FePtNi<sub>2</sub> (#25) by vdW-DF => density of states within about 0.4 eV of the Fermi energy 0.967 states/eV per atom, spin polarization around the Fermi energy -57.28 %, highest spin moment of any atom 3.186 μB
Ti<sub>2</sub>NbCo<sub>4</sub>Al<sub>5</sub> (#6) by rVV10 => density of states within about 0.4 eV of the Fermi energy 0.795 states/eV per atom
TaW<sub>2</sub>MoSe<sub>8</sub> (#187) by DFT (LDA) => density of states within about 0.4 eV of the Fermi energy 0.195 states/eV per atom
B<sub>6</sub>AlP<sub>7</sub> (#160) by revPBE+D3(BJ) => density of states within about 0.4 eV of the Fermi energy 0.091 states/eV per atom
Ba2CaNb3O9 (Cmmm), -2% uniaxial strain along [100] by DFT-PBE => density of states within about 0.4 eV of the Fermi energy 0.234 states/eV per atom
orthorhombic HgPb2SnTe4 (Imm2) by DFT-PBE (remark: doubtful) => density of states within about 0.4 eV of the Fermi energy 0.251 states/eV per atom
cobalt pentlandite (Co<sub>9</sub>S<sub>8</sub>) by DFT-PBE => density of states within about 0.4 eV of the Fermi energy 0.454 states/eV per atom
Y<sub>2</sub>CoIn<sub>8</sub> (#123) by r2SCAN+rVV10 => density of states within about 0.4 eV of the Fermi energy 0.393 states/eV per atom
BaSr<sub>2</sub>Ru<sub>3</sub>O<sub>9</sub> (#123) by DFT-PBE (remark: doubtful) => density of states within about 0.4 eV of the Fermi energy 0.519 states/eV per atom, highest spin moment of any atom 1.392 μB
MoTe2 (Pa-3), at 1.5 GPa by DFT (LDA) => density of states within about 0.4 eV of the Fermi energy 0.986 states/eV per atom, spin polarization around the Fermi energy -20.41 %, highest spin moment of any atom 1.260 μB
SnNbS<sub>2</sub>Se<sub>2</sub> (#156) by rev-vdW-DF2 (remark: doubtful) => density of states within about 0.4 eV of the Fermi energy 0.525 states/eV per atom
Si6CGe5 (P3m1), +3% biaxial strain in the (0001) plane by DFT-PBE => density of states within about 0.4 eV of the Fermi energy 0.083 states/eV per atom